Simulation summary

compound & space group & case & functional & remark & result \\
\hline
InGaZnO4 & P2/m & vacancy of Ga next to a vacancy of O, Ga and Zn ordered in rows, charge -1, on the O site with 2 Ga at 1.88 to 2.15 Å and 2 Zn at 1.97 Å & r2SCAN & - & Bader charge of O (mean over 2 atoms 3.3 Å from the defect's centre) -1.28 e; Bader charge of Zn (mean over 2 atoms 3.3 Å from the defect's centre) 1.35 e; Bader charge of Ga (one atom 3.5 Å from the defect's centre) 1.91 e; Bader charge of Zn (mean over 2 atoms 4.1 Å from the defect's centre) 1.32 e \\
amorphous SiO$_2$ surface with OH at an areal density of 4.1 nm⁻² & - & O atom (in a molecule with no bond to the surface; bonded to H and C; donating an H bond to O) of intact adsorbed acetic acid, coverage 0.69 per nm² & r²SCAN on r²SCAN+rVV10 geometries & one small patch, and a learned potential made the glass; the surface is metastable, as it has a lower form & Bader charge of O (ground state) -1.23 e; Bader charge of O (with the core hole, counting its charge) -0.91 e; adsorbate's gain of Bader electrons with the core hole (which overstates the charge transfer) 0.10 \\
HfZrO$_4$ (HZO) & Pc & point defect $\mathrm{Va_{Zr}}$, polar orthorhombic phase, Hf and Zr in alternate (001) planes, charge -4 & r2SCAN & - & Bader charge of O (one atom 2.2 Å from the defect's centre) -1.21 e; Bader charge of O (mean over 2 atoms 2.3 Å from the defect's centre) -1.25 e; Bader charge of O (mean over 2 atoms 2.4 Å from the defect's centre) -1.29 e; Bader charge of O (mean over 2 atoms 2.5 Å from the defect's centre) -1.25 e; Bader charge of O (one atom 3.3 Å from the defect's centre) -1.32 e; Bader charge of Hf (mean over 2 atoms 3.3 Å from the defect's centre) 2.65 e \\
gaseous tetraethoxozirconium (Zr(OEt)4) & - & O atom (bonded to C and Zr; one of 4 alike), isolated molecule & r²SCAN on r²SCAN+rVV10 geometries & - & Bader charge of O (ground state) -1.26 e; Bader charge of O (with the core hole, counting its charge) -0.72 e \\
ZnO (zinc oxide) & - & ($\mathrm{Va_{O}}$ + $\mathrm{Na_{Zn}}$) complex, charge +1 & r2SCAN & - & Bader charge of O (mean over 3 atoms 3.4 Å from the defect's centre) -1.26 e; Bader charge of Zn (mean over 2 atoms 3.4 Å from the defect's centre) 1.27 e; Bader charge of O (mean over 2 atoms 3.8 Å from the defect's centre) -1.27 e; Bader charge of O (one atom 4.0 Å from the defect's centre) -1.26 e; Bader charge of O (one atom 4.1 Å from the defect's centre) -1.26 e \\
hydroxyl-covered β-Ga$_2$O$_3$(010) slab with 5.8 terminal and 5.8 bridging OH per nm² of surface & - & surface O atom (bonded to H and Ga, and to Hf of the adsorbate; 0.3 Å below the adsorbate-free surface's top heavy atom) beside the adsorbed product of the step O-H* + Hf(NMe2)4 → O-Hf(NMe2)3* + HNMe2, coverage 0.73 per nm² & r²SCAN on r²SCAN+rVV10 geometries & the product may have lower forms & Bader charge of O (ground state) -1.29 e; Bader charge of O (with the core hole, counting its charge) -0.82 e \\
Mo(110) with half a monolayer of O adsorbed at three-fold hollows in a (2×1) pattern & - & O atom (in C5MoO5; bonded to C, and to Mo of the surface; O-C 1.25 Å, O-surface Mo 2.17 Å) of reacted Mo(CO)6 (split into C5MoO5 (on Mo and O) and CO (on Mo)), coverage 0.89 per nm² & r²SCAN on r²SCAN+rVV10 geometries & other products may be lower & Bader charge of O (ground state) -1.15 e; Bader charge of O (with the core hole, counting its charge) -0.77 e; adsorbate's gain of Bader electrons with the core hole (which overstates the charge transfer) 0.90 \\
hydroxylated α-Al2O3(0001), with 15.3 bridging OH per nm² & - & surface O atom (bonded to H and 2 Al, and to Al of the adsorbate; donating 2 H bonds to O; 0.2 Å above the adsorbate-free surface's top heavy atom) beside reacted AlMe (turned into CH4Al (with H from the slab, on O)), coverage 0.73 per nm² & r²SCAN on r²SCAN+rVV10 geometries & other products may be lower & Bader charge of O (ground state) -1.56 e; Bader charge of O (with the core hole, counting its charge) -0.96 e \\
monoclinic hafnium oxide & - & ($\mathrm{O_{i}}$ + $\mathrm{S_{O}}$) complex, charge -2, on the O site with 3 Hf at 2.04 to 2.14 Å & r2SCAN & - & Bader charge of O (one atom 1.4 Å from the defect's centre) -1.29 e; Bader charge of Hf (one atom 1.9 Å from the defect's centre) 2.55 e; Bader charge of Hf (one atom 2.0 Å from the defect's centre) 2.60 e; Bader charge of O (one atom 2.5 Å from the defect's centre) -1.35 e; Bader charge of Hf (one atom 2.5 Å from the defect's centre) 2.54 e; Bader charge of O (one atom 2.7 Å from the defect's centre) -1.30 e \\
bare TiN(100) & - & O atom (bonded to C, and to Ti of the surface) of intact adsorbed HCOOH, coverage 0.86 per nm² & r²SCAN on r²SCAN+rVV10 geometries & at best metastable, as a reacted form is lower & Bader charge of O (ground state) -1.24 e; Bader charge of O (with the core hole, counting its charge) -0.77 e; adsorbate's gain of Bader electrons with the core hole (which overstates the charge transfer) 0.78 \\
bare Cu(111) surface & - & O atom (in C3H9GeO3; bonded to C and Ge, and to Cu of the surface; one of 2 alike) of reacted Ge(OMe)4 (split into C3H9GeO3 (on Cu) and CH3O (on Cu)), coverage 1.14 per nm² & r²SCAN on r²SCAN+rVV10 geometries & other products may be lower & Bader charge of O (ground state) -1.20 e; Bader charge of O (with the core hole, counting its charge) -0.74 e; adsorbate's gain of Bader electrons with the core hole (which overstates the charge transfer) 0.54; range of the initial-state O 1s shifts over the like atoms (highest less lowest) 0.05 eV \\
TiN(001)/m-HfO$_2$(010)/TiN(001) (+7.5 O/nm²) & - & O atom (bonded to 2 Ti at 2.05 to 2.14 Å and 2 Hf at 2.17 to 2.18 Å; 2.1 Å into the monoclinic HfO2(010) from the electrode's outer plane) in a stack & r2SCAN & one small model of the interface & Bader charge of O (ground state) -1.26 e; gain of electrons on the atom with a core hole (in the bands within about 1 eV of the Fermi level) 0.00 \\